DFT results

Compound; Symmetry; Case; Functional; Remark; Result
amorphous InGaZnO4 of low density (4.75 g/cm³); -; "In atom (neighbours O at 2.08, 2.09, 2.10, 2.20 and 2.27 Å; nearest metal Zn at 3.04 Å; 4.8 Å from the defect) at an O vacancy holding one H (charge 0; as H on metal; the missing O was bonded to 2 In and 1 Ga; nearest metals Ga at 1.8 Å, In at 2.3 Å, Zn at 2.9 Å, In at 3.0 Å and Ga at 3.1 Å)"; HSE06 on r2SCAN geometries; "a learned potential made the glass; this form is never the stable one in HSE06"; "net s spin on the atom (in its PAW sphere) 0.007 electrons; net p spin on the atom (in its PAW sphere) 0.003 electrons; net d spin on the atom (in its PAW sphere) 0.000 electrons"
HF2⁻-mediated Ge–Ge scission of Ge(SiH3)2(OH)-GeH3 (a cluster representing SiGe) in aqueous medium; -; adduct-free direct pathway, 1 M etchant, 3 added explicit waters; PBE0-D3(BJ)/SMD//B3LYP-D4; "this method missed its lab check; the vibrations don't confirm a saddle"; Gibbs energy of the first transition state relative to the separated reactants (Ge-F forms and Ge-Ge breaks, 25 °C) 131.3 kJ/mol
O vacancy with added 2 H near the interface of SiO2 on Si0.75Ge0.25(110) strained to Si; -; 0.3 Å into the a-SiO2 from interface 1; HSE06; "one site in one model; shallow levels aren't counted"; stable charge across the gap of Si0.75Ge0.25 0.00 e
the reaction CH2CCHC* → CHCCHC* + H* on Al/Cu-terminated θ-CuAl2(101); -; -; optB88-vdW//rev-vdW-DF2; "the same calculation in rev-vdW-DF2 missed its lab check; the surface itself rearranges"; activation barrier from the adsorbed reactant 1.57 eV
0.25 ML O(fcc)/Ir(111)-(2×2); -; "Cl atom (in Cl4Mo; bonded to Mo, and to Ir of the surface; Cl-Mo 2.81 Å, Cl-surface Ir 2.40 Å) of reacted MoCl5 (split into Cl4Mo (on Ir and O) and Cl (on Ir)), surface coverage 0.98 nm⁻²"; r2SCAN ΔSCF on r2SCAN+rVV10 geometries; "not checked against measurements; other products may be lower"; "core-level Cl 2p3/2 binding-energy shift (relative to Cl bonded to H in gaseous HCl, after adding the adsorbate-free surface's work function) -4.19 eV; initial-state part of the Cl 2p3/2 shift (relative to Cl bonded to H in gaseous HCl, after adding the adsorbate-free surface's work function) 0.37 eV; final-state (screening) part of the Cl 2p3/2 shift (relative to Cl bonded to H in gaseous HCl, after adding the adsorbate-free surface's work function) -4.56 eV"
clean GaN(10-10) surface; -; "reaction GeH4(g) → GeH3* + H* (dissociative adsorption; GeH3 goes to the N atom and H to the Ga atom) at two top atoms that face each other across a trough (bare Ga and bare N), surface supercell of 1.32 nm²"; rev-vdW-DF2//r2SCAN+rVV10; not checked against measurements; "adsorption energy before reaction (negative if bound) -0.42 eV; reaction energy (from the separated reactants to the product) -1.16 eV; reaction energy (from the separated reactants to the product, at the best site found) -1.65 eV"
amorphous multicomponent oxide with In, Ga and Zn cations in a mole ratio of 2:1:1; -; "O atom (bonded to 4 In; 3.65 Å from the defect) at interstitial H (charge +1; as a hydroxyl; nearest metals Zn at 2.6 Å, In at 2.7 Å, In at 3.0 Å, In at 3.0 Å and In at 3.0 Å)"; LAK on r2SCAN geometries; "such values missed their lab check; a learned potential made the glass; includes a lasting rearrangement of the glass"; quadrupole coupling C_Q of ¹⁷O -2.47 MHz
gaseous Y(NEtMe)2(OH); -; name: bis(ethylmethylamido)(hydroxo)yttrium; ωB97M-V//ωB97X-D3(BJ); -; "Y 5s share of the extra electron's orbital in the relaxed anion 43 %; Y 4d share of the extra electron's orbital in the relaxed anion 20 %; share of the extra electron's orbital in the relaxed anion that lies outside the free atoms' occupied shells 31 %; root-mean-square radius of the extra electron's orbital in the relaxed anion 2.8 Å"
ZrO2 (polar orthorhombic, No. 29) doped with Ca and W on 6.25% and 6.25% of the cation sites respectively; -; zero external stress, single Zr28Ca2W2O64 SQS cell, concerted ferroelectric switching by O migration across the cation layers via Pbcm; LDA; "the same calculation in r2SCAN+rVV10 missed its lab check; real films switch at far lower fields"; "intrinsic coercive field from the path's steepest slope (forward) 14.8 MV/cm; intrinsic coercive field from the path's steepest slope (backward) 15.3 MV/cm"
4H-SiC; -; B dopant on a Si site complexed with a Mg dopant on a Si site, Si(k) and Si(k) sites, total magnetization 1 μ_B (q = -2) and 0 μ_B (q = -3), metastable structure at q = -3; DD-r2SCAN; the pair isn't bound at some charges; "mass-weighted displacement ΔQ between the charge states (-2/-3) 0.75 amu^½ Å; largest displacement of an atom between the charge states (-2/-3) 0.07 Å"
monoclinic ordered In0.125Al0.875N; Cm; Ba dopant on an In site, chemically ordered alloy; r2SCAN; the spin is unsure; "unpaired electrons (charge +1) 2; unpaired electrons (charge 0) 1; unpaired electrons (charge -1) 0.0; local moment on the Ba atom (charge +1, in its PAW sphere) 0.12 μB"
amorphous In-Ga mixed oxide with a molar In-to-Ga ratio of 3:1; -; "In atom (bonded to 4 O; 3.63 Å from the defect) at an O vacancy holding one H (charge +1; as H on metal; the missing O was bonded to 3 In and 1 Ga; nearest metals In at 2.1 Å, In at 2.1 Å, Ga at 2.4 Å, In at 2.6 Å and In at 3.6 Å)"; r2SCAN; "such values missed their lab check, which had only other elements; a learned potential made the glass"; "quadrupole coupling C_Q of ¹¹⁵In 229 MHz; field-gradient asymmetry η 0.57"
amorphous SiO2 surface with 4.1 OH groups per nm²; -; "band of the O-H stretch of hydrogen-bonded OH bonded to Si (the lower in wavenumber of 2 such; one mode per cell) at the reacting site after the step (O)2Hf(NEtMe)2* + H2O → (O)2Hf(NEtMe)(OH)* + HNEtMe (earlier: Hf(NEtMe)4 binds at O-H and loses NEtMe as HNEtMe, then the grafted group loses NEtMe as HNEtMe to another O-H), simulation cell of 1.5 nm²"; rev-vdW-DF2; "one small patch, and a learned potential made the glass; the product may have lower forms"; mean length of the stretching bonds 0.997 Å
amorphous In-Ga oxide (In:Ga = 1:2); -; "O atom (bonded to 3 In and 1 Ga; 3.68 Å from the defect) at interstitial H (charge +1; as a hydroxyl; nearest metals Ga at 2.4 Å, In at 2.6 Å, In at 2.7 Å, In at 3.0 Å and Ga at 3.1 Å)"; LAK on r2SCAN geometries; "such values missed their lab check; a learned potential made the glass"; quadrupole coupling C_Q of ¹⁷O 2.13 MHz
bilayer of GaSe-type Ga2SSe (S-Ga-Ga-Se from the bottom) on HfS2 in AbC AbbA stacking; -; bottom-up stacking notation, uppercase anions, strained into a commensurate 1×1 cell; r2SCAN+rVV10; not checked against measurements; "interlayer spacing between the facing atomic planes 3.075 Å; electrostatic potential step (vacuum above minus below) 225.9 mV; interlayer shear mode of rigid layers 15.9 cm-1; interlayer breathing mode of rigid layers 29.0 cm-1; electron transfer from the lower layer to the upper -0.19 ×10¹² cm⁻²"
ferroelectric orthorhombic HfO2; -; Ti dopant on a Hf site complexed with H in an interstitial position, charge state +1, C1 symmetry; RPBE at r2SCAN's lattice; -; "bond length H-O (at the defect) 0.984 Å; distance H···O (to the nearest acceptor that the defect's H faces) 1.79 Å"